DFT results

intermetallic BaPt2Zn (R-3m) | r2SCAN | CIELAB lightness L*: 73 | color coordinate a*: -2 | b*: 4 | CIELAB chroma C*: 5
Gd2BiAuO6 (gadolinium bismuth gold oxide) (P-1) | r2SCAN | first-neighbor distance r(Au–O): 2.00 angstrom | first-neighbor distance r(Gd–O): 2.25 angstrom | first-neighbor distance r(Bi–O): 2.37 angstrom
intermetallic Sc6Hf2Zr (P-6m2) | r2SCAN | ρ × λ (worst axis): 204 ×10⁻¹⁶ Ω m² | spin polarisation of the current: 10 %
Ti3VN4 (titanium vanadium nitride) (Cmmm) | r2SCAN | magnetic moment: 0.00 μB/atom
Ta2CuP (tantalum copper phosphide) (P2_1/m) | r2SCAN | volume per atom: 14.5 A^3/atom
intermetallic Ba2Pd3Ga4Sn (P-4m2) | r2SCAN | ρ × λ (worst axis): 46.4 ×10⁻¹⁶ Ω m²
Na4IrO4 (sodium iridium oxide) (I4/m) | r2SCAN | slope of Eg versus pressure: -17.7 meV/GPa | calculated derivative of the band gap with respect to ln V: 0.92 eV | calculated volume deformation potential of the minimum direct band gap: 0.97 eV | normalized volume derivative of the magnetic moment, (V/M)(dM/dV): 0.08 | bulk modulus: 52.2 GPa
Y3Si2 (yttrium silicide) (P4/mbm) | r2SCAN | magnetic moment: 0.14 μB/atom
AsHf2PS2 (Imm2) | r2SCAN | mean Bader basin volume V_Bader of Hf: 12.4 Å^3 | mean Bader basin volume V_Bader of As: 21.6 Å^3 | mean Bader basin volume V_Bader of P: 20.9 Å^3 | mean Bader basin volume V_Bader of S: 21.1 Å^3
BaPt2O6 (barium platinum oxide) (P-31m) | r2SCAN | mean Bader charge on barium atoms: 1.71 e | mean Bader charge on platinum atoms: 1.82 e | mean Bader charge on oxygen atoms: -0.89 e
Fe4Ge (iron germanide) (P-1) | r2SCAN | magnetic moment: 2.07 μB/atom
LaY7O12 (C2/c) | GW (G0W0@r²SCAN) | calculated minimum direct energy gap: 6.09 eV | spectral weight of the quasiparticle peak at the VBM: 0.77 | quasi-particle pole strength at the conduction band bottom: 0.84 | calculated E_gap with SO coupling: 6.01 eV | calculated lowest direct bandgap including spin-orbit interaction: 6.07 eV
MnSTe (R-3m) | r²SCAN+rVV10 | first-neighbor distance r(Mn–S): 2.37 angstrom | first-neighbor distance r(Mn–Te): 2.69 angstrom
Y2MnAgC (yttrium manganese silver carbide) (P4/mmm) | r2SCAN | absorption cross section per unit volume of a small sphere in water from 400 to 700 nm: 20 μm²/μm³ | absorption cross section per unit volume of a small sphere in water from 700 to 1350 nm: 9.0 μm²/μm³
La5In3 (I4/mcm) | r2SCAN | mean Bader charge on lanthanum atoms: 1.02 e | mean Bader charge on indium atoms: -1.70 e
intermetallic Sc2CoCu (P4/mmm) | r2SCAN | normalized volume derivative of the magnetic moment, (V/M)(dM/dV): 1.40 | bulk modulus: 97.3 GPa
A15 Nb3Pt (Pm-3n) | r2SCAN | bare Drude plasma energy: 2.81 eV | lowest plasmon excitation energy: 13.95 eV | plasmonic figure of merit −ε′/ε″ at 633 nm: 0.13 | solar energy absorption of an opaque layer: 32 % | visible light transmission (VLT) through a 10 nm film: 10 % | average interband dielectric loss factor ε″ over the 800–2500 nm band: 69
NaRaSb (sodium radium antimonide) (P-62m) | r²SCAN+rVV10 | effective mass of electrons in the (001) plane: 0.34 m_e | effective electron mass in the c direction: 0.19 m_e
CrTa2Te6 (P-1) | r²SCAN+rVV10 | shear modulus μ: 17.8 GPa | elastic modulus: 43.8 GPa | Poisson coefficient: 0.23 | mass density: 7.79 g cm⁻³ | bulk modulus: 25.7 GPa | elastic anisotropy index Aᵁ: 1.7
Sr6Bi2Al12O27 (strontium bismuth aluminum oxide) (R3) | r²SCAN shifted to the HSE06 gap | refractive index extrapolated to infinite wavelength: 1.74 | clamped-ion dielectric permittivity ε(∞): 3.04 | optical constant n at 589 nm: 1.77 | optical birefringence (λ → ∞): 0.016 | optical birefringence at 589 nm: 0.016 | Abbe number: 38
Ce4O7S3Si2 (I4_1/amd) | r2SCAN | E_hull: 0.0 meV per atom | E_coh: 6.53 eV per atom | mass density: 5.27 g cm⁻³
Ba2AlSn2F11 (barium aluminum tin fluoride) (P3_2) | r2SCAN | formation enthalpy: -3.43 eV per atom
BaSrPtSi (barium strontium platinum silicide) (R3m) | r²SCAN+rVV10 | real part of the dielectric constant at a wavelength of 633 nm: -6.2 | Im(ε) at 633 nm: 8.5
C6H6KNaO7 (P-1) | r²SCAN+rVV10 | K 3p PDOS per atom integrated over occupied states: 6.0 | occupied K 3p band center relative to the valence band maximum: -11.14 eV | H 1s PDOS per atom integrated over occupied states: 0.6 | occupied H 1s band center relative to the valence band maximum: -5.23 eV | C 2p PDOS per atom integrated over occupied states: 2.3 | occupied C 2p band center relative to the valence band maximum: -5.12 eV